Computed values

| Compound | System | Functional | Remark | Nuclear quadrupole coupling constant C_Q of ¹⁷O [MHz] |
|---|---|---|---|---|
| a-InGaZnO4 (low density, 4.75 g/cc) | O atom (bonded to 3 In; 2.94 Å from the defect) at an O vacancy holding two H (charge 0; as two H on metals; the missing O was bonded to 2 In, 1 Ga and 1 Zn; nearest metals In at 2.0 Å, Ga at 2.3 Å, In at 2.5 Å, Zn at 2.5 Å and Zn at 3.4 Å) | HSE06 on r2SCAN geometries | such values missed their lab check; a learned potential made the glass | 5.81 |